Simulation summary

| Formula | System | Theory | Remark | Mean ICOHP of the intact back bonds to Ge, Si before the modification (surface Ge bonded to 1 H of the added atoms) [eV] | Mean ICOHP of the intact back bonds to Ge, Si after the modification (surface Ge bonded to 1 H of the added atoms) [eV] |
|---|---|---|---|---|---|
| Si0.5Ge0.5(100)-2×1 with one H per dimer atom, post-adsorption of 3.3 HCl/nm² | cell area 1.23 nm² | r2SCAN+rVV10 | a rebuilt layer, which a real surface needn't reach; from a provisional projection; one random arrangement of the alloy | -5.30 | -5.44 |